Computed values

- Co2PtNi2 (R3m): PBEsol average volume per atom 11.6 Å^3/atom
- O4 Ta1 Ti1 (P$\bar{4}$m2, No. 115), at 4.5 GPa: PBEsol average volume per atom 9.8 Å^3/atom
- PbSi4Ge5 (Cm): PET-OMat-S (machine-learned potential) average volume per atom 23.8 Å^3/atom
- Bi1 Sb1 Se2 Te1 (R3m, No. 160), +1.2% biaxial strain in the (0001) plane: PET-OMAD-S+D3(BJ) (machine-learned potential) average volume per atom 27.4 Å^3/atom